Computed values

Crystal & Symmetry & Functional & Result \\
\hline
tetragonal Au$_{2}$OSc$_{4}$ & I4/mmm & r2SCAN & states at the Fermi level 0.98 per eV per atom \\
monoclinic C$_{16}$H$_{12}$CuN$_{4}$O$_{4}$ & C2/c & HSE06 & sizes of the largest moments within atomic spheres (Cu) 0.75 μB \\